Computed values

With DFT-r2SCAN, we obtain for face-centered cubic holmium an average Bader volume per Ho atom of 30.7 Å3.
With r2SCAN+rVV10, we obtain for trigonal RbSrBiCl6 (No. 163) an average Bader volume per Rb atom of 29.1 Å3, an average Bader volume per Sr atom of 19.1 Å3, an average Bader volume per Bi atom of 20.3 Å3 and an average Bader volume per Cl atom of 37.8 Å3.
With DFT-r2SCAN, we obtain for tetragonal Ti2MnRh (No. 123) an average Bader volume per Ti atom of 9.6 Å3, an average Bader volume per Mn atom of 16.0 Å3 and an average Bader volume per Rh atom of 19.8 Å3.
Calculations on hexagonal RbOsO3 (No. 194) with DFT-r2SCAN yield an average Bader volume per Rb atom of 26.1 Å3, an average Bader volume per Os atom of 11.2 Å3 and an average Bader volume per O atom of 15.4 Å3.